crystal, symmetry, system, functional, remark, result
Fe7Si, #139, "(1 0 0) facet, 3.9 Å film", PBEsol, -, average distance from each atom to its closest neighbor 2.366 Å; film thickness t from the outermost nuclear positions 2.315 Å; minimum nearest-neighbour distance 2.349 Å
rhombohedral barium bismuth oxide, -, "(11-20) facet, 6.2 Å film", r2SCAN+rVV10, -, surface energy γ 0.9 J m-2
WTi2VO8, Cmmm, "(100) surface, 9.8 Å film", HSE06, not the ground state, net spin moment 0.2 Bohr magnetons per atom
V5Se4, #87, "(1 1 0) facet, 13.0 Å film", HSE06, -, D(E) averaged from about 0.2 eV below to about 0.2 eV above EF 0.386 states/eV per atom
AuAg5Zn6, #65, -, vdW-DF2, doubtful: it includes the strain energy of another functional's geometry, heat of formation 0.1 eV atom⁻¹
ScZr4Se8, #166, "neutral Sc_i, 26-atom cell", r2SCAN, -, D(E) averaged from about 0.4 eV below to about 0.4 eV above EF 0.476 states/eV per atom
BaMg2Au, #63, -, r2SCAN, -, D(E) averaged from about 0.2 eV below to about 0.2 eV above EF 0.532 states/eV per atom
SrMg3Cu8, P3m1, "Cd substituting for Mg (next to 12 Cu and 4 Mg), 1 in 9", r2SCAN, -, energy of substitution 0.3 eV
Sc5Ga2Te, #69, -, HSE06, -, D(E) averaged from about 0.4 eV below to about 0.4 eV above EF 0.742 states/eV per atom
Cs2PdS2, #36, "(1 0 0) facet, 5.5 Å film", PET-OMAD-S (machine-learned potential), -, surface energy γ 0.6 J m-2
MoSSe, -, "P_S in a sheet, 1 in 12", PBEsol, -, energy of substitution 1.9 eV
In2AlAs3, #5, "(1 0 0) facet, 12.6 Å film", HSE12, -, theoretical lowest direct bandgap 1.822 eV
BaFe2H6, -, "thin film exposing the (10-11) face, about 9 Å thick (on the ordered crystal's own axes), with Cl for the outermost H", PBEsol, -, substituent–host nearest-neighbor distance in the film 2.247 Å
CrO2F2, P21/c, "Nb substituting for Cr, 1 in 8", HSE06, -, net spin magnetisation per cell 1 Bohr magnetons; maximum spin magnetic moment on a single atom 0.571 Bohr magnetons
CaLa5Au6, #71, "(0 0 1) facet, 15.7 Å film", PBEsol, -, work function Φ 2.8 eV
Ga2SSeTe, #8, "(0 1 0) facet, 7.8 Å film", r2SCAN, -, surface energy γ 0.3 J m-2
Sn4SSe7, -, "Sb_Se (site 7 of 7) in a sheet, 1 in 21", PBEsol, -, work function Φ 5.6 eV
FeCo3Rh4As8, #8, -, optPBE-vdW, doubtful: it includes the strain energy of another functional's geometry, alloy formation enthalpy from the Pmn21 parent compounds CoRhAs2 and FeRhAs2 -2.025 meV per atom
FeCoNi, -, "thin film exposing the (001) face, about 11 Å thick (on the ordered crystal's own axes), with Al for the outermost Fe", r2SCAN, -, work function Φ 4.2 eV
Ca2VMnO7, #8, "neutral Vac_O (site 4 of 5), 33-atom cell", r2SCAN+rVV10, -, net spin magnetisation per cell 8 Bohr magnetons; maximum spin magnetic moment on a single atom 2.364 Bohr magnetons
CdHg2Zn2Te5, #160, -, mBEEF, doubtful: it includes the strain energy of another functional's geometry, heat of formation -0.4 eV atom⁻¹
AgCd2GaO4, #121, "(1 0 0) facet, 12.8 Å film", PBEsol, -, surface energy γ 1.1 J m-2
LaRhSi, #198, "Sn_Si, 1 in 8", vdW-DF2, -, D(E) averaged from about 0.4 eV below to about 0.4 eV above EF 0.493 states/eV per atom
Ta4GeSi, #124, "(1 0 1) facet, 3.9 Å film", BEEF-vdW, doubtful: it includes the strain energy of another functional's geometry, surface energy γ 2.3 J m-2
Sc3HfC2S2, P3m1, "neutral S vacancy (next to 6 Sc), 32-atom cell", HSEsol, -, D(E) averaged from about 0.4 eV below to about 0.4 eV above EF 0.259 states/eV per atom
TiCoNi2Al2, -, "thin film exposing the (010) face, about 12 Å thick (on the ordered crystal's own axes), with Si for the outermost Al", r2SCAN, -, D(E) averaged from about 0.2 eV below to about 0.2 eV above EF 0.584 states/eV per atom
Ag3AuS2, #72, -, PET-OMAD-S (machine-learned potential), doubtful: it relaxed to a cell whose proportions differ from the given one's by over 8%, heat of formation 0.0 eV atom⁻¹
La2Au3AgSi4, P-4m2, "neutral Ag-on-Au antisite (5-fold site), 30-atom cell", PBEsol, -, D(E) averaged from about 0.4 eV below to about 0.4 eV above EF 0.329 states/eV per atom
Ta2NbWC3, #160, "(11-20) facet, 6.2 Å film", r2SCAN+SOC, -, work function Φ 3.9 eV
Hf2CoNiSi2, R3m, "neutral Co vacancy, 24-atom cell, from the pure elements", PBEsol, -, formation enthalpy 0.5 eV
Pd8GaTe2, #2, "In_Pd (next to 8 Pd and 3 Te), 1 in 24", PBEsol, -, a 4.425 Å; lattice constant b 6.794 Å; c 7.224 Å; average distance from the impurity site to the 11 nearest atoms 2.921 Å; change in cell volume per atom 1.710 %
BaSI, C2/m, "(010) surface, 9.5 Å film", r2SCAN, -, ionization energy 4.6 eV